Simulation summary

formula & system & theory & remark & result \\
\hline
non-crystalline In-Zn oxide of metal composition In:Zn = 5:1 & In atom (with a share of the trapped electrons; neighbours O at 2.13, 2.19 and 2.36 Å; nearest metal Zn at 2.66 Å; 3.1 Å from the defect) at interstitial H (charge -1; as a hydroxyl; nearest metals Zn at 2.3 Å, Zn at 2.6 Å, In at 2.7 Å, In at 2.7 Å and In at 3.0 Å) & DFT (r2SCAN) & such values missed their lab check, which had only other elements; a learned potential made the glass; it may ionize in a larger cell; metals trap two of the electrons, and in HSE06 such forms are almost never as stable as charge +1; includes a lasting rearrangement of the glass & quadrupole coupling C_Q of ¹¹⁵In -353 MHz; field-gradient asymmetry η 0.77 \\
In2O3 in the amorphous state & In atom (bonded to 5 O; to 6 O without the defect; 3.90 Å from the defect) at interstitial H (charge -1; as a hydroxyl; nearest metals In at 2.6 Å, In at 2.7 Å, In at 2.7 Å, In at 2.8 Å and In at 2.9 Å) & LAK on r2SCAN geometries & such values missed their lab check, which had only other elements; a learned potential made the glass; it may ionize in a larger cell; metals trap two of the electrons, and in HSE06 such forms are almost never as stable as charge +1; includes a lasting rearrangement of the glass & quadrupole coupling C_Q of ¹¹⁵In 164 MHz \\
non-crystalline In-Ga oxide of metal composition In:Ga = 2:1 & In atom (bonded to 6 O; 3.01 Å from the defect) at an O vacancy with one H 4.3 Å away (charge -1; as H on metal; the missing O was bonded to 2 In and 1 Ga; the metals nearest to the vacant site are In at 1.8 Å, In at 2.0 Å, In at 2.2 Å, In at 2.3 Å and In at 3.8 Å) & HSE06 on r2SCAN geometries & such values missed their lab check, which had only other elements; a learned potential made the glass; it may ionize in a larger cell; metals trap two of the electrons, and in HSE06 such forms are almost never as stable as charge +1 & quadrupole coupling C_Q of ¹¹⁵In -251 MHz \\
amorphous In-Zn oxide (In:Zn = 2:1) & In atom (bonded to 5 O; 3.22 Å from the defect) at an O vacancy with one H 2.8 Å away (charge -1; as H on metal; the missing O was bonded to 3 In; the metals nearest to the vacant site are In at 1.4 Å, Zn at 2.0 Å, Zn at 2.4 Å, In at 2.5 Å and Zn at 3.2 Å) & LAK on r2SCAN geometries & such values missed their lab check, which had only other elements; a learned potential made the glass; the structure isn't a minimum in HSE06; it may ionize in a larger cell; metals trap two of the electrons, and in HSE06 such forms are almost never as stable as charge +1 & quadrupole coupling C_Q of ¹¹⁵In -156 MHz \\